First-principles data

ωB97M-V//r²SCAN+rVV10 gives the reaction O-H* + WF6 → O-WF5* + HF on amorphous SiO2 with a methylated surface, used as a model of SiOCH, having 2.8 Si-CH3 and 1.4 OH per square nanometer (1.45 nm² supercell) (remark: not checked against measurements; one patch of a glass that a learned potential made; the slab may have a lower form) a ΔE, separated reactants → adsorbed products of -0.34 eV, a reaction energy to the fully separated products, referenced to the separated reactants of -0.22 eV and an energy of desorption of the volatile product of 0.12 eV.
r²SCAN+rVV10 predicts that the reaction Mo(CO)6 → MoC6O6* (in which the surface's Si-N bond parts) on non-crystalline Si3N4 with areal densities of 4.3 F and 4.3 NH per square nanometre (1.16 nm² supercell) (remark: not checked against measurements; its edge-sharing tetrahedra may be unusually reactive; one patch of a glass that a learned potential made; the slab has a lower form) has a ΔE, separated reactants → adsorbed products of -0.46 eV.
rev-vdW-DF2//r²SCAN+rVV10 predicts that the reaction O-H* + (O)2Ti(OiPr)2* → (O)3Ti(OiPr)* + iPrOH (later ligand exchange; following O-H* + Ti(OiPr)4 → O-Ti(OiPr)3* + iPrOH and then O-H* + O-Ti(OiPr)3* → (O)2Ti(OiPr)2* + iPrOH; the grafted Ti is bonded to two O of the surface) on hydroxylated anatase TiO2(001), with 4.7 terminal OH per nm² (1.28 nm² cell) (remark: not checked against measurements) has a best-site reaction energy, products separated of 0.97 eV.
r²SCAN on r²SCAN+rVV10 geometries gives the reaction Si-H + H2 → Si-H + H2 of one molecule with one Si-H bond in hydrogenated amorphous silicon (a-Si:H) containing 10% hydrogen (H12Si108 supercell) (at one 1.5 Å bond picked for a low product, with the attacked Si bonded to 1 H and 3 Si, and the leaving H to 1 Si) (remark: the same calculation in r2SCAN+rVV10 missed its lab check on reaction energies; a learned potential made the glass; some cells of the glass have a lower form; an exchange, so it measures only a rearrangement of the glass; counted from a lower form of the glass) an overall reaction energy from the separated molecule and glass to the reacted glass and gaseous by-product (negative if exothermic) of 0.00 eV.